Compound; Symmetry; Case; Functional; Result
rocksalt ScSe; Fm-3m, no. 225; -4.5% biaxial strain parallel to (111), zero out-of-plane strain; HSE06 hybrid DFT; "density of states within about 0.2 eV of the Fermi energy 0.405 states/eV per atom; mean Fermi speed 9.318 10⁵ m/s; ΔE vs. the undeformed cell 57.65 meV/atom; direction-averaged in-plane stress σip (positive for tension) -11.17 GPa"
Hf3TiPt6; Amm2; -; WC; density of states within about 0.2 eV of the Fermi energy 0.515 states/eV per atom
MoP (molybdenum phosphide); P63/mmc, no. 194; (0001)-plane biaxial strain: +1%; TPSS; "density of states within about 0.2 eV of the Fermi energy 0.426 states/eV per atom; mean Fermi speed 5.856 10⁵ m/s"
Ir2Cu4Al; C2/m; -; DFT-LDA; density of states within about 0.2 eV of the Fermi energy 0.367 states/eV per atom